Computed values

[r2SCAN+rVV10] Mo(110)-(2×1) with 0.5 ML of O in threefold hollow sites, O atom (in CHO2; bonded to C, and to 2 Mo of the surface) of reacted HCOOH (split into CHO2 (on Mo) and H (on O)), adsorbed at an areal density of 0.89/nm² (remark: other products may be lower): bond length d(O-C) = 1.27 Å, shortest O(adsorbate)–Mo(surface) bond length = 2.18 Å, O-Mo bond length to surface (max) = 2.47 Å, vertical position with respect to the top non-H surface atom prior to adsorption = 0.8 Å
[DLPNO-CCSD(T)/CBS//B3LYP-D4 plus ωB97M-V/SMD solvation] the aqueous cleavage of the In-P bond of In(OH)2(H2O)-PH2 (a cluster model of InP) by HF, 3 further explicit waters, etchant at 1 mol/L, a path on which the metal first binds the new group (remark: this method missed its lab check; no saddle was found, so a constrained structure stands in for it; includes the metal's uptake of water; the metal may hold too few waters): G(TS2) − ΣG(isolated reactants) for the In–F bond-forming step at 25 °C = 47.2 kJ mol⁻¹
[ωB97M-V//ωB97X-D3(BJ)] gaseous SiCl2(SMe), name: dichloro(methanethiolato)silicon: contribution of silicon 3p atomic orbitals to the molecular orbital that loses an electron on vertical ionization = 31 %, contribution of silicon 3s atomic orbitals to the molecular orbital that loses an electron on vertical ionization = 22 %, contribution of sulfur 3p atomic orbitals to the molecular orbital that loses an electron on vertical ionization = 21 %, contribution of chlorine 3p atomic orbitals to the molecular orbital that loses an electron on vertical ionization = 21 %, weight of the vertical-ionisation hole orbital outside the span of the occupied free-atom shells = 5 %, rms radius of the hole orbital for vertical ionization = 2.0 Å
[HISS] InGaZnO4 (P2/m, #10), Se on the O site, cation-ordered model, O sublattice site surrounded by 1 Ga + 3 In at 2.15 Å on average, spin moment 1 μB at charge +1 and 0 μB at charge 0, higher-energy local minimum at charge +1 (remark: one charge is never the lowest (negative U); such values missed their lab check): full width at half maximum of the emission band at 0 K for electron capture at charge +1 = 0.49 eV
[ωB97M-V//r2SCAN+rVV10] WF6 on an unsupported h-BN monolayer, molecular adsorption, coverage 0.74 nm⁻² (remark: not checked against measurements): adsorption energy (negative if bound) = -0.28 eV
[optB88-vdW//rev-vdW-DF2] RuF3 adsorbed on the Al-terminated (100) face of RuAl after preadsorption of 5.6 CH3 species per nm², simulation cell of 1.07 nm² in the surface plane (remark: the same calculation in rev-vdW-DF2 missed its lab check on clean surfaces; the layer rearranges into a higher form than its reference, and a lower one may exist): adsorption energy E_ads (negative = bound) = -7.05 eV
[HSE] polar orthorhombic (Pca21) ZrO2 with Sc on 3.12% of the cation sites and F on 1.56% of the anion sites, stress-free, one quasi-random Zr31ScO63F cell, single domain, axis 1 the long one and 3 along the polarization as counted from fluorite (remark: not checked against measurements): piezoelectric constant e33 = -1.34 C m⁻², piezoelectric constant e31 = -1.98 C m⁻², piezoelectric constant e32 = -1.76 C m⁻², piezoelectric constant e15 = -0.34 C m⁻², piezoelectric constant e24 = 0.61 C m⁻²
[rev-vdW-DF2] splitting of surface-bound SiH2Cl2 into surface-bound SiHCl2 and H on the Co/Si-terminated (100) face of CoSi already carrying 8.5 adsorbed chlorine atoms per square nanometer, simulation cell of 1.17 nm² in the surface plane (remark: this method missed its lab check on clean surfaces' barriers; the surface itself rearranges; getting through the layer probably has a higher barrier; it binds differently on the clean surface; the top lies below the separated reactants or products): change in transition-state energy from the clean surface, with both energies relative to the gas = 1.90 eV
[r2SCAN on r2SCAN+rVV10 geometries] Ru(0001), with a quarter layer of O in hcp hollows (2×2), Mo atom (in Cl3MoO; bonded to O and 3 Cl, and to O and Ru of the surface) of reacted MoOCl4 (split into Cl3MoO (on O and Ru) and Cl (on Ru)), coverage 0.99 per nm² (remark: other products may be lower): ground-state QTAIM charge of Mo = 1.97 e, Bader charge on Mo in the core-hole state, including the charge of the hole = 1.56 e, adsorbate Bader electron gain in the core-hole state (overstates charge transfer) = 1.12
[LAK on r2SCAN geometries] amorphous In-Ga-Zn oxide (In:Ga:Zn = 1:3:2), O atom (bonded to 2 Ga and 1 Zn; 3.52 Å from the defect) at an O vacancy holding one H (charge +1; as H on metal; the missing O was bonded to 1 In, 1 Ga and 1 Zn; nearest metals Zn at 1.8 Å, In at 2.2 Å, Ga at 2.7 Å, Zn at 3.3 Å and Zn at 3.7 Å) (remark: such values missed their lab check; a learned potential made the glass): oxygen-17 quadrupolar coupling C_Q = 4.78 MHz
[DD-r2SCAN] diamond cubic Si, substitutional Ni impurity, net magnetization 1 μB (q = -1), 2 μB (q = -2) (remark: the spin is unsure): double acceptor level (-2/-1) above Ev = 1.02 eV, double acceptor level (-2/-1) below Ec = 0.13 eV; vs measured: Si (Fd-3m): defect level above the valence band 0.7 eV (for Ni, acceptor, second ionization level (E2)), defect level below the conduction band 0.07 eV (single crystal, for Ni, double acceptor, substitutional, DLTS)
[GGA-PBEsol] sphalerite-type AlN with La occupying 8.33% of the cation sublattice, zero stress, one Al44La4N48 special quasirandom structure (SQS) (remark: not checked against measurements): ΔE vs. wurtzite (B4) = 14.9 meV per formula unit
[LAK with a full core hole on r2SCAN geometries] In-Ga-Zn oxide (amorphous, 4:1:1 metal atomic ratio), O atom (neighbours In at 2.05 Å (which has 5 O), In at 2.08 Å (6 O), In at 2.11 Å (6 O)), quenched structure 3, no defects, broadening of 1 eV, energy axis shifted so the ZnO peak matches experiment (remark: not checked against measurements; a learned potential made the glass): O K-edge absorption cross section at the 1st of 2 peaks = 0.91 Mb, oxygen K-edge photoabsorption cross section at peak 2 of 2 = 0.72 Mb
[r2SCAN+rVV10] uncovered (111) face of aluminum, band of the Mo-O stretch of O bonded to Mo (one mode per cell) at the reacting site after the step MoOCl4 → MoOCl3* + Cl*, lateral cell size 1.1 nm² (remark: the product may have lower forms): mean bond length ⟨r⟩ of the stretching bonds = 1.669 Å, Cartesian force constant of the bonded pair projected onto the bond axis = 46.7 eV/Å²
[RPBE at r2SCAN's lattice] HfO2 (Pca21, #29), C on the O site paired with Ta on the Hf site, charge -1, at a 4-fold site of O, C1 symmetry, local vibrational mode: the only one, mainly a stretch of Ta-C (remark: its lab check passed, but had no case like this): mode frequency (harmonic) = 934 cm⁻¹
[HSE] O-vacancy defect near the interface of an amorphous HfO2 film on amorphous In2O3, 0.7 Å into the amorphous HfO2 from interface 2, total charge 0, reaction: the O vacancy + H2 → 2 H on its cations (remark: one path at one site in one model; the H2 is bound to the site; may include a change elsewhere in the stack; not checked against measurements): energy of the transition state with respect to the neutral site plus free H2 = 0.85 eV, energy change from the isolated neutral site and gaseous H2 to the final state = -0.21 eV
[CCSD(T)//PBE0-D3(BJ)] gas-phase reaction SiBrI3 → SiI3 + Br (remark: not checked against measurements): 298 K enthalpy of reaction = 345.9 kJ mol⁻¹
[rev-vdW-DF2] S substituting for Ti at the coincidence interface of C54 TiSi2(001) with two sheets of graphene, one solute atom per 0.59 nm², matched at 1:4 surface cells, rotated by 0.1°, graphene strained by -2.8% and -3.4%, with a the shortest axis and c the longest (remark: not checked against measurements; an idealized interface, with no sites tried inside the graphene; the solute relaxes over 1 Å off that site): minimum segregation energy over all sites, relative to a substitutional site in bulk TiSi2 (negative if bound) = -3.24 eV
[harmonic transition-state theory on optB88-vdW//rev-vdW-DF2] the reaction CH3C(O)O* → CH2C(O)O* + H* on Co(0001) (remark: the same calculation in rev-vdW-DF2 missed its lab check on barriers): 200 °C forward rate constant, log10(k/s⁻¹) = -0.7, 300 °C forward rate constant, log10(k/s⁻¹) = 1.5, 400 °C forward rate constant, log10(k/s⁻¹) = 3.0, log10 of the reverse rate constant in s⁻¹ at 300 °C, per site at unit coverages = 6.9
[r2SCAN+rVV10] pseudomorphic Ir overlayer on Al(110), 3 monolayers (remark: the first layer mixes with or tears the substrate; a form with a torn or sheared substrate is lower): electron work function = 5.42 eV, shortest interfacial bond length to substrate Al = 2.44 Å, unsigned Hirshfeld spin moment per atom in the outermost layer = 0.00 Bohr magnetons, top-layer d-band center, εd − EF = -2.16 eV
[DLPNO-CCSD(T)/CBS//B3LYP-D4 plus ωB97M-V/SMD solvation] the aqueous cleavage of the Si-Cl bond of Si(SiH3)3-Cl (a cluster model of silicon after a halogen's etch) by F⁻, 1 further explicit water, etchant at 1 mol/L, associative path (remark: this method missed its lab check; the change with temperature is unreliable; rough, as its top isn't a saddle; with so few waters the separated reactants lie too high, so the etchant seems too reactive): log10 k (Eyring, per bond, k in s⁻¹, 80 °C, 1 M etchant) = 7.4
[transition-state theory on optB88-vdW//r2SCAN+rVV10] bare W(110), HfCl4 adsorbed on a full inhibitor layer of trimethylamine (bound by NMe3 → C3H8N* + ½ H2; 3.4 per nm²), less one molecule per cell,, 1.48 nm² cell, gas at 10 Pa (remark: not checked against measurements; with estimated vibrations): log₁₀ of the equilibrium fractional surface coverage of the undissociated molecule at 250 °C, reactions excluded = -7.1
[B2GP-PLYP-D3(BJ)//ωB97X-D3(BJ)] gaseous Al(OAc), name: (acetato)aluminium (remark: not checked against measurements): vertical ionization energy = 8.15 eV, adiabatic ionization energy = 7.82 eV
[transition-state theory on optB88-vdW//r2SCAN+rVV10] a-SiO2 with an OH site density of 4.1 sites/nm², reaction O-H* + RuO4 → O-RuO3(OH)* at a full inhibitor layer of (dimethylamino)trimethylsilane (bound by SiMe3(NMe2) + H* → SiC3H9* + C2H7N; 2.8 per nm²), less one molecule per cell,, 1.45 nm² periodic slab, gas held at 10 Pa (remark: not checked against measurements; one patch of a glass that a learned potential made; the slab has a lower form; with estimated vibrations): log10 of the rate constant from the adsorbed state in s⁻¹ at 250 °C = -2.0